DFT results

At the PET-OMAD-S+D3(BJ) (machine-learned potential) level, In₂P₂S₂TeSe₅ (P1, #1) shows a bulk elastic modulus of 28 GPa.
According to rVV10, CaGaSi (Imma, #74) has a calculated bandgap energy of 0.00 eV. When CaGaSi (phase not stated) is measured, the band gap is 0 eV (a metal, no gap).
At the AM05+U level, Sr₂Zn₂Sb₂O (P6₃/mmc, #194) shows a calculated smallest direct gap of 1.048 eV.
At the PBEsol level, FrLuTe₂ (P6₃/mmc, #194) shows a total (electronic + ionic) dielectric constant of 13.8.